First-principles data

r²SCAN+rVV10 predicts that Bi2AgSe3Cl (P2_1/m) has a bulk elastic modulus of 50 GPa.
an independent-particle absorption spectrum (r²SCAN, shifted to HSE06's gap) predicts that NaAs (P2_12_12_1) has a Δn(ω→0) in the IPA of 0.371, a polarization anisotropy of the absorption onset of 0.43 eV, an independent-particle refractive index in the long-wavelength limit of 2.93, a high-frequency dielectric constant ε∞ in the independent-particle approximation of 8.61 and a theoretical optical absorption edge minus bandgap of 0.09 eV.
G0W0@r²SCAN (with r²SCAN's spin-orbit coupling added) predicts that ScY2N3 (P-3m1) has a theoretical G0W0+SOC direct band gap of 1.68 eV and a theoretical minimum direct gap minus fundamental gap from G0W0 with spin-orbit coupling of 0.61 eV.
r²SCAN gives SnPd3Sc (Pnma) a shear modulus of 32 GPa and a Young's modulus of 89 GPa.
HSE predicts that Sc2GeTe4 (C2/m) (temperature: 300) has a largest principal value of the lattice thermal conductivity tensor at 300 K (HSE06, phonon BTE) of 1.45 W m⁻¹ K⁻¹, an isotopically pure mean κL at 300 K (HSE06, BTE) of 1.08 W m⁻¹ K⁻¹, a proportion of heat-carrying phonon scattering due to 4-phonon interactions at 300 K (Peierls-Boltzmann equation, HSE06 hybrid functional) of 17.3 %, a κ-weighted median phonon MFP (HSE06, BTE, 300 K) of 11.7 nm, a lattice thermal conductivity κa at 300 K (Boltzmann transport, HSE06 hybrid functional) of 0.77 W m⁻¹ K⁻¹ and a HSE06-BTE κl ∥ b at 300 K of 1.45 W m⁻¹ K⁻¹.
strained cells' stresses (r²SCAN+rVV10) gives ScBi3S6 (R-3) a longitudinal elastic stiffness given to AMSET of 77 GPa.
anisotropic Eliashberg theory in r²SCAN gives NiTiMg (P4/nmm) a superconducting transition temperature from anisotropic Eliashberg theory in r2SCAN, including any correction for spin-orbit coupling of 2.4 K.
AMSET without the carriers' screening of phonons (r²SCAN's bands fitted to HSE06's, with spin-orbit coupling) predicts that SnCu2Br6 (R-3) has a ratio of POP to total scattering rate for holes in the pristine crystal at T = 900 K of 94 %, a ratio of the maximum p-type power factor along the best axis to the worst-axis power factor at the same carrier concentration (AMSET, 900 K) of 117.3, a peak thermoelectric power factor (PF) for holes along the most favorable axis calculated with AMSET at 900 K of 8.3 μW/(cm K²), an electrical conductivity σ computed with AMSET for 10¹⁹ cm⁻³ hole doping at 900 K of 1 S/cm and an AMSET-calculated mobility at 900 K for a hole concentration of 10¹⁹ cm⁻³ of 1 cm²/Vs.